Simulation summary

compound; space group; system; theory; solution energy of O on the C site [eV]; enthalpy of solution of O substituting for C at the solubility limit [eV]; misfit volume of substitutional oxygen on the carbon sublattice [Å³]
VMoC; Pnma; dilute-limit O incorporation; DFT-r2SCAN; -2.03; 1.80; -1.0